We ran r2SCAN+rVV10 on orthorhombic BaSnO2 in Pmmn and found that its total magnetic moment per atom is 0.00 μB/atom. When tetragonal Hf2NbPb in P4/mmm is calculated with r²SCAN, the total magnetic moment per atom is 0.00 μB/atom.